Simulation summary

[ωB97X-D3(BJ)] gaseous TiH2⁺, quartet, rearranged, cation of: titanium dihydride: Hirshfeld charge on the Ti atom = 0.85 e, Hirshfeld charge on each H atom = 0.07 e, Hirshfeld spin population on the Ti atom = 2.90, Hirshfeld spin population on each H atom = 0.05
[ωB97X-D3(BJ)] gaseous Ti(SiMe3)Cl3⁺, doublet, rearranged, cation of: trichloro(trimethylsilyl)titanium: Hirshfeld charge on the Ti atom = 0.48 e, least positive Hirshfeld charge on one Cl atom = -0.09 e, most positive Hirshfeld charge on one Cl atom = 0.06 e, Hirshfeld spin population on the Ti atom = 0.94, lowest Hirshfeld spin population on one Cl atom = -0.01, highest Hirshfeld spin population on one Cl atom = 0.03
[ωB97X-D3(BJ)] gaseous Ti(O)H2⁺, doublet, rearranged, cation of: dihydridooxotitanium: Hirshfeld charge on the Ti atom = 1.12 e, Hirshfeld charge on the O atom = -0.28 e, least positive Hirshfeld charge on one H atom = -0.10 e, most positive Hirshfeld charge on one H atom = 0.26 e, Hirshfeld spin population on the Ti atom = 1.02, Hirshfeld spin population on the O atom = -0.02
[ωB97X-D3(BJ)] gaseous TiCl3(SMe)⁻, doublet, anion of: trichloro(methanethiolato)titanium: Hirshfeld charge on the Ti atom = 0.24 e, Hirshfeld charge on each Cl atom = -0.31 e, Hirshfeld charge on the methanethiolato ligand = -0.29 e, Hirshfeld spin population on the Ti atom = 0.89, Hirshfeld spin population on each Cl atom = 0.02, Hirshfeld spin population on the methanethiolato ligand = 0.03
[ωB97X-D3(BJ)] gaseous TiF2(NMe2)2⁻, doublet, anion of: bis(dimethylamido)difluorotitanium: Hirshfeld charge on the Ti atom = 0.43 e, Hirshfeld charge on each F atom = -0.37 e, Hirshfeld charge on each dimethylamido ligand = -0.35 e, Hirshfeld spin population on the Ti atom = 0.89, Hirshfeld spin population on each F atom = 0.02, Hirshfeld spin population on each dimethylamido ligand = 0.04
[ωB97X-D3(BJ)] gaseous TiOF⁺, singlet, cation of: fluorooxotitanium: Hirshfeld charge on the Ti atom = 1.37 e, Hirshfeld charge on the O atom = -0.22 e, Hirshfeld charge on the F atom = -0.15 e
[ωB97X-D3(BJ)] gaseous Ti(C5Me5)(OMe), name: methoxo(pentamethylcyclopentadienyl)titanium: Hirshfeld charge on the Ti atom = 0.32 e, Hirshfeld charge on the pentamethylcyclopentadienyl ligand = -0.06 e, Hirshfeld charge on the methoxo ligand = -0.27 e, Hirshfeld spin population on the Ti atom = 1.78, Hirshfeld spin population on the pentamethylcyclopentadienyl ligand = 0.19, Hirshfeld spin population on the methoxo ligand = 0.03
[ωB97X-D3(BJ)] gaseous Ti(OMe)3, name: trimethoxotitanium: Hirshfeld charge on the Ti atom = 0.59 e, Hirshfeld charge on each methoxo ligand = -0.20 e, Hirshfeld spin population on the Ti atom = 0.98, Hirshfeld spin population on each methoxo ligand = 0.01